When Th2TeSe3 [Pmn21] is calculated with HSE06 hybrid DFT, the calculated minimum vertical gap between the valence and conduction bands is 0.64 eV and the calculated band gap in the presence of spin-orbit coupling is 0.37 eV.
We ran r2SCAN meta-GGA on cubic NaFe7Co16Sn7P [F-43m] and found that its shear elastic modulus is 85 GPa and its elastic modulus (E) is 219 GPa.
When rhombohedral Pb8Zr7TcO24 [R3] is calculated with r2SCAN meta-GGA (remark: the magnetic order is undecided), the net magnetic moment μ is 0.07 μB per atom.
When tetragonal CsPt4Si4 [I422] is calculated with r2SCAN meta-GGA, the ΔEf is -0.44 eV per atom.